First-principles data

Task: estimate the HSE06-D3//r²SCAN+rVV10 result for atomic Cl adsorbed on aminated monoclinic HfO2(001), with 3.8 bridging NH2 and 3.8 bridging OH per nm² (coverage 0.95 per nm²) (remark: not checked against measurements; the surface is metastable, as it has a lower form).
Answer: adsorption energy (negative if bound) -1.35 eV and adsorption energy referenced to half a gas-phase Cl₂ molecule -0.04 eV

Q: What does HSE06-D3//r²SCAN+rVV10 give for HF on amorphous SiO₂ with 4.1 OH/nm² (coverage 0.69 per nm², intact) (remark: the same calculation in r2SCAN+rVV10 missed its lab check; one small patch, and a learned potential made the glass; the surface is metastable, as it has a lower form)?
A: The adsorption energy (negative if bound) is -0.68 eV.

Q: What does r²SCAN+rVV10 give for Ti(OiPr)4 adsorbed on amorphous Al2O3 with 7.2 OH per nm² (coverage 0.45 per nm², intact) (remark: not checked against measurements; one small patch, and a learned potential made the glass; the surface is metastable, as it has a lower form; a bond of the surface opens)?
A: The adsorption energy (negative if bound) is -2.17 eV.

Task: estimate the RPBE-D3//r²SCAN+rVV10 result for AlCl3 adsorbed on Si(100)-(2×1), with one Cl on each dimer atom (coverage 0.85 per nm², intact) (remark: not checked against measurements; counts from the monomer, though the vapour can be largely dimers).
Answer: adsorption energy (negative if bound) -0.33 eV

Task: estimate the optB88-vdW//rev-vdW-DF2 result for the rhodium acetylacetonate complex Rh(acac)3 adsorbed on Rh(211) (acac: acetylacetonate) (remark: the same calculation in rev-vdW-DF2 missed its lab check).
Answer: adsorption energy E_ads (negative = bound) -2.98 eV and formation energy w.r.t. Rh(s) + CH₄(g) + H₂O(g) + H₂(g) 13.15 eV

Q: What does r²SCAN+rVV10//rev-vdW-DF2 give for NH3 adsorbed on Mo(110) precovered with 8.9 Cl per nm² (1.12 nm² cell) (remark: the same calculation in rev-vdW-DF2 missed its lab check on clean surfaces; the layer rearranges into a higher form than its reference, and a lower one may exist)?
A: The adsorption energy E_ads (negative = bound) is -0.36 eV and the E_ads − E_ads(clean surface), positive if weaker is 0.86 eV.

Q: What does rev-vdW-DF2 give for HN(CH₃)₂ on Al/Co-terminated CoAl(110) (remark: this method missed its lab check)?
A: The adsorption energy E_ads (negative = bound) is -1.09 eV and the ΔEf (vs. CH₄(g), NH₃(g), H₂(g)) is 0.80 eV.

Q: What does vdW-DF2 give for HCHO on Ru(0001) bearing a (2×2) quarter layer of O at hcp sites (coverage 0.99 per nm², intact) (remark: not checked against measurements)?
A: The adsorption energy (negative if bound) is -0.55 eV.